DFT results

1. VNi2Zn (space group P4/mmm), neutral C interstitial, 32-atom cell, from the pure elements: DFT (PBEsol) formation energy 0.04 eV
2. CaPd4In2, (100) film, about 12 Å thick (on the ordered crystal's own axes), with Ba for the outermost Ca: DFT (LDA) density of states within about 0.2 eV of the Fermi level 0.394 states/eV per atom
3. Ta2VFe3 (space group P63/mmc), neutral Fe vacancy, 36-atom cell, from the pure elements: vdW-DF2 (remark: doubtful: it includes the strain energy of another functional's geometry) formation energy 1.77 eV
4. intermetallic LaZrPd₂ (space group P4/mmm): DFT (PBEsol) density of states within about 0.2 eV of the Fermi level 0.976 states/eV per atom, mean Fermi velocity 3.796 10⁵ m/s
5. intermetallic Fe₃Al₂ (100) (space group Fdd2), d_slab = 4.3 Å: DFT (r2SCAN) (remark: doubtful: the cell's symmetry or starting geometry may have kept it from a lower structure) net magnetic moment 1.55 μB per atom
6. U₃Pd₃Sb₄ (uranium palladium antimonide) (space group I-43d), As replacing Sb, 1 in every 16 substituted: DFT (PBEsol) lattice constant a 9.565 Å, mean distance from the doped site to its 3 nearest neighbours 2.614 Å, change in volume per atom -0.683 %
7. Ni₅AsTe₂ (space group I4/mmm), 2D sheet, thickness of 2 layers: HSE06+D3(BJ) (remark: doubtful) work function 4.47 eV
8. intermetallic Ca₅InGa₂ (space group Fmmm): DFT (r2SCAN) lattice constant a 11.40 Å, lattice constant b 11.40 Å, lattice constant c 14.98 Å
9. Co2PdNi2 (space group R-3m): DFT (r2SCAN) formation energy 0.06 eV per atom
10. RhPt₃Sb₈ (rhodium platinum antimonide) (space group R-3), (0001)-oriented surface, d_slab = 7.4 Å: DFT (r2SCAN) work function 4.61 eV
11. InSb₂S₄F, Mg replacing Sb (5-fold site) in a sheet, 1 in every 8 substituted: EV93 (remark: doubtful) electron affinity 5.28 eV
12. CuGeNO (010) (space group Pmc2₁), d_slab = 13.5 Å: DFT (r2SCAN) theoretical smallest direct gap 1.266 eV
13. intermetallic Li₃Tl (space group Fm-3m), neutral missing Li atom (next to 8 Li), supercell of 32 atoms: DFT (PBEsol) density of states within about 0.4 eV of the Fermi level 0.386 states/eV per atom
14. BaInAs (space group Pnma): DFT (PBEsol) volume 31.0 Å³ per atom
15. intermetallic YNi₂Zn (space group Pmma): PET-OMat-S (machine-learned potential) formation energy -0.44 eV per atom
16. Mg5Zn (space group R32), neutral Mg vacancy (next to 10 Mg and 2 Zn), 48-atom cell: HSE03 (remark: doubtful) density of states within about 0.4 eV of the Fermi level 0.302 states/eV per atom